Simulation summary

r2SCAN predicts that an O atom (bonded to 1 In, 1 Ga and 1 Zn; 2.79 Å from the defect) at interstitial H (charge -1; as a hydroxyl; nearest metals Ga at 2.5 Å, Ga at 2.5 Å, Zn at 2.6 Å, Zn at 3.0 Å and In at 3.3 Å) in amorphous-phase InGaZnO<sub>4</sub> (remark: such values missed their lab check; a learned potential made the glass; it may ionize in a larger cell; metals trap two of the electrons, and in HSE06 such forms are almost never as stable as charge +1; includes a lasting rearrangement of the glass) has a ¹⁷O QCC (C_Q) of 4.76 MHz and a quadrupolar asymmetry of 0.46.